{"formula": "Ti6CN2", "sg": "P42/mnm", "xc": "PET-MAD-S 1.6 (machine-learned potential)", "elastic stiffness constant C44 [GPa]": 132.2, "Poisson's ratio (Voigt–Reuss–Hill average)": 0.245, "polycrystalline P-wave velocity [km s⁻¹]": 8.574, "transverse elastic wave velocity in the polycrystal [km s⁻¹]": 4.986, "Debye temperature derived from elastic moduli [K]": 708.5}
{"formula": "V3Cr", "sg": "P4/mmm", "xc": "MACE-MPA-0 (machine-learned potential)", "elastic stiffness constant C44 [GPa]": 44.15, "Poisson's ratio (Voigt–Reuss–Hill average)": 0.378, "polycrystalline P-wave velocity [km s⁻¹]": 6.833, "transverse elastic wave velocity in the polycrystal [km s⁻¹]": 3.025, "Debye temperature derived from elastic moduli [K]": 434.4}